Calculated properties

At the PET-OMAD-S (machine-learned potential) level, As_Te in Sc2GeTe (space group R-3m) (1 in 7) shows a substitution energy of 0.49 eV.
According to HSE, Si_O (next to 3 Ga) in InGaZnO4 (space group R3m) (1 in 28) has a substitution energy of 6.69 eV.
At the r²SCAN level, Cd_In in ordered In0.4Al0.6P (space group C2) (1 in 6) shows a substitution energy of 1.44 eV.
At the PET-OMat-S (machine-learned potential) level, Sn substituting for Ti (3-fold site) in Ti8C5 (space group R-3m) (1 in 16) shows a substitution energy of 2.11 eV.
At the r²SCAN level, Bi_Sb (next to 4 In) in In5AlP3Sb3 (space group Cm) (1 in 9) shows a substitution energy of 0.51 eV.
According to r²SCAN, Gd substituting for Sc in wolframite-type ScTaO4 (space group P2/c) (1 in 4) (remark: doubtful: it includes the strain energy of another functional's geometry) has a substitution energy of 0.29 eV.
At the GGA-PBEsol level, S_As (site 2 of 2) in In7As2Sb5 (space group P1) (1 in 4) (remark: doubtful) shows a substitution energy of -0.25 eV.
At the r2SCAN+D3(BJ)-ATM level, La_Hf in cubic HfV2O7 (space group Pa-3) (1 in 4) shows a substitution energy of 3.18 eV.
According to vdW-DF-cx, Au_V in orthorhombic perovskite CaVO3 (1 in 8) (remark: doubtful: it includes the strain energy of another functional's geometry) has a substitution energy of 7.95 eV.
According to LDA, La_Ba (site 2 of 2) in Ba2SiTe4 (space group P2_1/m) (1 in 8) has a substitution energy of 0.87 eV.
According to SG4, Li_Cd in chalcopyrite CdSnAs2 (1 in 8) (remark: doubtful) has a substitution energy of -0.08 eV.
At the MS-B86bl level, Sn_Tl in Cu2TlInS4 (space group I-4) (1 in 4) (remark: doubtful: it includes the strain energy of another functional's geometry) shows a substitution energy of 0.02 eV.
According to GGA-PBEsol, Hg substituting for Al (next to 6 Ni) in ZrNiCuAl (space group P-3m1) (1 in 8) has a substitution energy of 1.46 eV.
At the PET-OMat-S (machine-learned potential) level, Mg_Ag in AgSnBi (space group F-43m) (1 in 8) shows a substitution energy of -0.25 eV.
According to r²SCAN, Re substituting for Ta (site 2 of 2) in 6R-TaSe2 (space group R3m) (1 in 8) (remark: doubtful: it includes the strain energy of another functional's geometry) has a substitution energy of 1.08 eV.
According to HSE, Hf_Ti in B19 TiAu (1 in 16) has a substitution energy of -0.06 eV.